Computed values

At the r2SCAN level, Co substituting for Ir in LiSr3IrO6 in R-3c (1 in 4) (remark: doubtful: the run may have ended in a false, metastable or unconverged electronic or spin state) shows a ΔE_sub of -0.30 eV. At the HSE06 level, a (100) film of BaCaZn (about 14 Å thick (on the ordered crystal's own axes), with Mg for the outermost Ca) shows a work function φ of 2.69 eV. At the r²SCAN+D3(BJ) level, a NbAlCa2O6(010) slab in P2_1/c (8.1 Å thick layer) shows a specific surface energy of 1.81 J/m². At the PBEsol level, the B_C defect in Ta2TiC2 in C2/c (1-in-12 replacement) shows a ΔE_sub of 0.83 eV. At the PBEsol level, the neutral V_Al defect (site 2 of 6) in Al6Pt2TaTi3 in Imm2 (24-atom supercell, referenced to the pure elements) shows an E_f of 2.29 eV. At the optPBE-vdW level, Mn2CeSi2 in I4/mmm shows a net magnetic moment μ of 0.75 Bohr magnetons per atom. At the r²SCAN+rVV10 level, the (11-20) surface of TlCdCrCl6 in P312 (6.5 Å film) (remark: doubtful: it includes the strain energy of another functional's geometry) shows a specific surface energy of 0.30 J/m². At the TM level, the neutral Pt_Br defect in PtCs2Cl2Br2 in Pmm2 (supercell of 28 atoms) shows a calculated gap between the highest occupied and lowest unoccupied levels of 0.259 eV. According to r²SCAN+D3(BJ)-ATM, a Sc2KRbAs2O(100) slab in I4mm (4.3 Å thick layer) has an ionization potential of 2.33 eV. At the vdW-DF2 level, a 2D sheet of SbSe2 in P-3m1 (3-layer slab) shows a cleavage energy Ecl of 0.34 J/m². According to HSE06, HgZnS2 in R3m has a lattice constant a of 3.999 Å, a length of lattice vector c of 19.80 Å, a mass density of 5.999 g/cm3, an avg. NN distance rNN of 2.402 Å and a shortest interatomic distance of 2.333 Å. According to WC, yttrium sesquiselenide in C2/c has a CBM effective mass of 0.37 m0.